DFT results

La3Co7Al2 [R-3m, rhombohedral] by DFT (r2SCAN) -> per-atom electron population of the occupied La(5d) states 2.6, band center ε_5d − EF of occupied La states -2.42 eV, per-atom electron population of the occupied La(4f) states 0.2, band center ε_4f − EF of occupied La states -1.63 eV, per-atom electron population of the occupied Co(3d) states 7.8, band center ε_3d − EF of occupied Co states -2.11 eV